Simulation summary

PbHfSiO5 (#15)
functional: r2SCAN
remark: doubtful
effective mass of electrons: 1.38 m0

Cu3Mg (#221)
functional: WC
mean density of states in a window of roughly ±0.2 eV centred on EF: 0.311 states/eV per atom

CaAs2O4 (I4/mmm)
functional: SevenNet-0 (machine-learned potential)
volume: 14 Å3/atom

MgZnHg4S6 (#8)
functional: PBEsol
effective mass of electrons: 0.05 m0

1T-zirconium ditelluride, +2% uniaxial strain along [11-20], other dimensions held
functional: PBEsol
computed energy band gap: 0.0 eV

C4H4GaI3N2 (#2), +0.8% biaxial strain in the (001) plane
functional: HSE06+D3(BJ)
remark: doubtful
effective mass of electrons: 5.02 m0

Hf2ReMn3 (R-3m)
functional: MACE-MPA-0 (machine-learned potential)
lowest ω_opt(Γ) (< 0 if imaginary): 69.81 cm⁻¹

Fe5Pt4Co (Pmmm)
functional: MACE-MPA-0 (machine-learned potential)
incompressibility: 198 GPa

Co2GaGe (#225), +2.25% uniaxial strain along [111]
functional: PBEsol
magnetic moment: 0.3 μ_B/atom

FeMn3Pt3 (P1)
functional: r2SCAN
magnetic moment: 0.0 μ_B/atom

SrCaPd2CuGe3 (#1), +2% uniaxial strain along [001]
functional: r2SCAN
mean density of states in a window of roughly ±0.4 eV centred on EF: 0.530 states/eV per atom
strain energy per atom: 1.279 meV atom⁻¹
uniaxial stress (+ tensile, − compressive): 1.133 GPa

Ba3FeTa2O9 (#164), -1.5% biaxial strain in the (0001) plane
functional: CHGNet 0.3.0 (machine-learned potential)
strain energy per atom: 4.124 meV atom⁻¹
half-trace of the in-plane stress tensor (compression negative): -3.137 GPa

tetragonal chromium monoboride, at 15 GPa
functional: r2SCAN
mean density of states in a window of roughly ±0.2 eV centred on EF: 0.462 states/eV per atom

MoCo3Si2 (P4/mmm), on the lattice of MoRu3Si2
functional: PBEsol
single-crystal elastic constant C13: 75.68 GPa
single-crystal elastic constant C33: 197.5 GPa
single-crystal elastic constant C44: 44.05 GPa
maximum spin magnetic moment on a single atom: 0.733 μB
isotropic Poisson ratio (VRH): 0.302
polycrystalline longitudinal sound velocity: 4.995 km s⁻¹

Yb3InC (#221), -1% uniaxial strain along [111]
functional: WC
remark: doubtful: differences from other cells or methods may come from unequal k-meshes, smearings or other settings
mean density of states in a window of roughly ±0.2 eV centred on EF: 2.796 states/eV per atom

Zr3Hf5Si8 (#6), on the lattice of Zr3Ti5Si8
functional: mBEEF
computed energy band gap: 0.0 eV